Calculated properties

1. AgCl, (001) film, about 11 Å thick, with Cu for the outermost Ag: hybrid DFT (HSE06) computed electronic band gap 2.4 eV
2. In4TeSe2S, sheet: DFT (LDA) computed electronic band gap 1.3 eV